Simulation summary

Compound & Symmetry & Theory & E$_{form}$ [eV atom⁻¹] \\
\hline
CsNa$_2$Ti$_{30}$Mo$_6$N$_{39}$ & P$\bar{3}$ & r²SCAN & -1.59 \\